Ca5P3O12F(11-20)/SnO2(110) interface by r2SCAN+rVV10 → work of separation 1.52 J/m², shortest distance across 2.03 Å, interface dipole -2.45 eV
Fm-3m Al(110) on Pm-3n Mo3Ge(110) by r2SCAN+rVV10 → work of separation 4.57 J/m², shortest distance across 2.53 Å, contact potential 0.383 eV
Ag(111) in contact with N-terminated TaN(10−12) (tungsten carbide structure) by r2SCAN+rVV10 → work of separation 1.24 J/m², work of adhesion (at most twice the metal's surface energy) 1.24 J/m², contact angle 90.0 degrees, spacing 1.96 Å
TaB2(0001)/ZnSiN2(010) interface by r2SCAN+rVV10 (remark: this method failed a lab check: work of separation) → work of separation 3.30 J/m²